Calculated properties

Pd<sub>2</sub>Pb (Pnma) was studied in WC, where its calculated band gap equals 0.00 eV.